Computed values

The reaction Mg-O + NH3 → Mg-NH2 + H-O of one molecule with one Mg-O bond in CaMgSi₂O₆ (amorphous) (at one 2.01 Å bond picked for a low transition state, with the attacked Mg bonded to 4 O, and the leaving O to 1 Si, 2 Mg and 1 Ca at angles of 87°, 113° and 126° to the bond) was studied in r2SCAN+rVV10 (remark: this method missed its lab check on reaction energies; a learned potential made the glass; other bonds change too; the search is unsure in glasses with a metal), where its reaction free energy (25 °C, 1 bar of each gas) equals 0.79 eV, its reaction free energy (400 °C, 1 bar of each gas) equals 1.44 eV and its reaction free energy (900 °C, 1 bar of each gas) equals 2.25 eV.

The reaction B-O + HCl → B-Cl + H-O of one molecule with one B-O bond in borosilicate glass with four B to 15 Si (modelled as Si30B8O72) (at one 1.37 Å bond picked for a low product, with the attacked B bonded to 3 O, and the leaving O to 2 B at an angle of 130° to the bond) was studied in r2SCAN+rVV10 (remark: this method missed its lab check on reaction energies; the glass is a bond-switching model), where its reaction free energy (25 °C, 1 bar of each gas) equals 0.15 eV, its reaction free energy (400 °C, 1 bar of each gas) equals 0.69 eV and its reaction free energy (900 °C, 1 bar of each gas) equals 1.38 eV.

The reaction Si-H + CH3OH → Si-OCH3 + H2 of one molecule with one Si-H bond in hydrogenated amorphous silicon (a-Si:H) containing 10% hydrogen (H₁₂Si₁₀₈ supercell) (reacting bond 1.5 Å long, chosen for a low transition-state energy, attacked atom Si bonded to H (1.50 Å) and three Si (2.32, 2.36, 2.37 Å), leaving atom H bonded to 1 Si) was studied in r2SCAN+rVV10 (remark: this method missed its lab check on reaction energies; a learned potential made the glass; some cells of the glass have a lower form), where its ΔG of reaction with the byproduct outgassed at 25 °C, 1 bar per gas equals -0.67 eV, its ΔG of reaction with the byproduct outgassed at 400 °C, 1 bar per gas equals -0.49 eV and its ΔG of reaction with the byproduct outgassed at 900 °C, 1 bar per gas equals -0.30 eV.

Within r2SCAN+rVV10, the reaction Si-C + H2S → Si-SH + H-C of one molecule with one Si-C bond in organosilicate glass (SiCOH) with CH2 as a quarter of its bridges (modelled as Si32C16O48H32) (at one 1.9 Å bond picked for a low product, with the attacked Si bonded to 1 O and 3 C, and the leaving C to 2 H and 2 Si at angles of 108°, 109° and 117° to the bond) (remark: this method missed its lab check on reaction energies; the glass is a bond-switching model) is found to have a reaction free energy (25 °C, 1 bar of each gas) of -0.05 eV, a reaction free energy (400 °C, 1 bar of each gas) of 0.52 eV and a reaction free energy (900 °C, 1 bar of each gas) of 1.23 eV.